With DFT-PBEsol, we obtain for the neutral point defect v_In (site 3 of 3) in In₆AlSb₇ (space group I-4m2, no. 119) (28-atom cell, from the pure elements) a defect formation energy of 2.45 eV.
Calculations on a neutral Ge interstitial in La5Ge2Sb (space group Fmmm) (32-atom cell, from the pure elements) with DFT (r2SCAN) yield a defect formation energy of -0.25 eV.